First-principles data

Formula; Space group; Method; Remark; Result
BiInO3; Pnma; r2SCAN; -; "frequency of the highest phonon mode 595 cm⁻¹; maximum ωLO(Γ) 595 cm⁻¹; centroid of the phonon DOS 271 cm⁻¹; Debye temperature ΘD based on the mean phonon frequency ⟨ω⟩ 519 K; largest gap in the vibrational density of states (VDOS) 10 cm⁻¹; ZPVE 50.3 meV/atom"
BaAg2VSeS3; P1; r2SCAN; may be too low, without LO-TO splitting; frequency of the highest phonon mode 451 cm⁻¹